Calculated properties

GeSe with an amorphous structure, reaction Ge-Ge + HF → Ge-F + H-Ge of one molecule with one Ge-Ge bond, at one 2.62 Å bond picked for a low transition state, with the attacked Ge bonded to 2 Se and 2 Ge, and the leaving Ge to 1 Se and 2 Ge at angles of 81° and 101° to the bond, with the molecule beside it, before it reacts by r2SCAN+rVV10 (remark: a learned potential made the glass) -> distance d between the Ge at the site of attack and the leaving Ge 2.63 Å, distance from the molecule-derived F to the attacked Ge site 2.62 Å, distance between the F of the molecule and the transferred H 1.01 Å, r(leaving Ge···transferred H) 3.39 Å